Computed values

formula; case; method; remark; result
clean (110) facet of W; "reaction [C5H14NSi]* + Mo(NtBu)2(NMe2)2 → NMe2* + [C5H14NSi]Mo(NtBu)2(NMe2)* (Mo(NtBu)2(NMe2)2 = bis(tert-butylimido)bis(dimethylamido)molybdenum) at a full inhibitor layer of (dimethylamino)trimethylsilane (bound by SiMe3(NMe2) → SiC5H14N* + ½ H2; 2.0 per nm²), 1.48 nm² cell"; r²SCAN+rVV10; -; "q_B(reacting W, TS) from Bader charge analysis 0.26 e; q_B(reacting Mo, TS) from Bader charge analysis 2.04 e"
the sublimation Zn2(C7H12NS2)4(s) → Zn2(C7H12NS2)4(g) (C7H12NS2 has SMILES CC1CCN(C(=S)[S-])CC1); molecular crystal, space group P-1, 1 formula unit per primitive cell; PBE0-D4//rev-vdW-DF2; the same calculation in rev-vdW-DF2 missed its lab check on differences between like compounds; "electronic sublimation energy (no vibrational corrections) 251.2 kJ mol⁻¹; sublimation enthalpy at 298 K from the static energy with a −2RT correction 246.3 kJ mol⁻¹; D4 London dispersion contribution to the sublimation energy (no vibrations) 245.3 kJ mol⁻¹"